Calculated properties

* Fe3B in Pnma, (010) surface, 9.8 Å film: HSE12s (remark: doubtful: it includes the strain energy of another functional's geometry) E_surf 1.99 J/m²
* Al2 Ga1 La5 in I4/mcm, No. 140, indium on the aluminum site, site fraction 1/8: HSE06 density of states within about 0.4 eV of the Fermi energy 0.805 states/eV per atom
* Ag2CdSnTeS2Se in Cm: TASK (remark: doubtful) harmonic mean of the directional hole effective masses 0.366 m_0
* Ga5AlP4Sb2 in Cm: r²SCAN mass per unit volume 4.462 g/cc, mean NN distance 2.407 Å, unit-cell edge length a 20.90 Å, b 4.021 Å, unit-cell parameter c 6.979 Å, β angle of the conventional unit cell 109.4 deg
* Pd5Cu4 in I4/mmm, neutral O interstitial, 27-atom cell, Cu-rich: BEEF-vdW (remark: doubtful: it includes the strain energy of another functional's geometry) E_form 0.77 eV
* Cu3Al2 in R-3m: r²SCAN density of states within about 0.2 eV of the Fermi energy 0.253 states/eV per atom
* Ag1 Pd4 Sr1 in F-43m, No. 216: MS1 density of states within about 0.4 eV of the Fermi energy 0.608 states/eV per atom
* Al1 Mg6 O8 in Fm-3m, No. 225, neutral oxygen vacancy (5-fold site), 60-atom supercell: rev-vdW-DF2 density of states within about 0.4 eV of the Fermi energy 0.493 states/eV per atom
* Mg1 Pd1 Si2 Sr1 in I-4m2, No. 119, neutral palladium-on-magnesium antisite, 25-atom supercell: r2SCAN+rVV10 density of states within about 0.4 eV of the Fermi energy 0.379 states/eV per atom
* LuRh₂ Laves phase, ruthenium on the rhodium site, site fraction 1/16: r2SCAN+rVV10 ΔE_sub 0.68 eV
* ScGa2AlN4 in Amm2, neutral Al vacancy, 32-atom cell, from the pure elements: r²SCAN E_form 8.95 eV
* In1 K2 O4 Sc1 in P2/m, No. 10, nitrogen on the oxygen site (next to 2 In and 1 Sc), site fraction 1/16: rMS-RPBEl total spin moment m_s of the cell 1 μB, largest atomic spin magnetic moment 0.531 μB
* Co8 Ga1 Mn4 Si3 in R-3m, No. 166: BEEF-vdW density of states within about 0.4 eV of the Fermi energy 0.375 states/eV per atom, spin polarisation near the Fermi level 80.82 %, largest atomic spin magnetic moment 2.908 μB
* Ga2 Ir1 La1 Ru1 (100) in I-4m2, No. 119, thickness t = 4.4 Å: r²SCAN (remark: doubtful: it includes the strain energy of another functional's geometry) E_surf 1.59 J/m²
* In6GaP7 in R3: r²SCAN unit-cell edge length a 10.92 Å, unit-cell parameter c 10.12 Å
* Co2 Si2 Zr1 in I4/mmm, No. 139: BLYP density of states within about 0.4 eV of the Fermi energy 0.566 states/eV per atom
* Co1 Zn4 Zr1 in Pmma, No. 51, neutral zinc-on-cobalt antisite, supercell size: 24 atoms, reference: pure elements: r²SCAN E_form 0.18 eV
* Al1 Ge2 V8 (001) in C2/m, No. 12, thickness t = 5.6 Å: r²SCAN (remark: doubtful: a missing or small moment may come from starting with too little spin, or none) WF 3.65 eV
* Bi2 Ca3 Pd4 (110) in C2/m, No. 12, thickness t = 8.4 Å: PBEsol density of states within about 0.2 eV of the Fermi energy 0.508 states/eV per atom
* Pb6Se5Te in Pmmm, neutral Se vacancy (site 1 of 3), 24-atom cell: MS1 calculated E_gap (HOMO-LUMO) 0.000 eV
* Ag4 Al7 (001) in C2/m, No. 12, thickness t = 13.1 Å: BEEF-vdW (remark: doubtful: it includes the strain energy of another functional's geometry) E_surf 1.02 J/m²
* SnGe3 in I-42d, (110) surface, 8.3 Å film, hydrogen-capped: r2SCAN+D3(BJ)+SOC ionization energy 4.56 eV
* Sb2 Se2 Sn1 Te3 in P1, No. 1: LDA (remark: doubtful: it includes the strain energy of another functional's geometry) alloy formation enthalpy from the P1 parent compounds Sb₂SnSe₅ and Sb₂SnTe₅ -7.040 meV/atom
* Ba2 O6 Sn1 Ti1 in Fm-3m, No. 225, neutral oxygen vacancy, supercell size: 40 atoms, reference: pure elements: r²SCAN E_form 4.50 eV